First-principles data

HSE predicts that BaRh₃Sn₂ in No. 191 (remark: without LO-TO splitting) has a top optical phonon of 239 cm-1. evGW@r2SCAN gives zinc-blende ZnS in F-43m a calculated band gap of 4.0 eV. When it is measured, the band gap is 3.6 eV (sphalerite, at Γ). GFN1-xTB (tight binding) gives BAl3P2As2 in Cmm2 a lowest optical phonon at the zone centre (negative if imaginary) of 77.64 cm⁻¹. optB88-vdW predicts that V₂CoNiSi₂ in No. 115 (biaxial ε∥ = -0.5%, (001) plane) has a density of states within about 0.2 eV of the Fermi level of 1.068 states/eV per atom and a largest spin moment on one atom of 0.277 μB.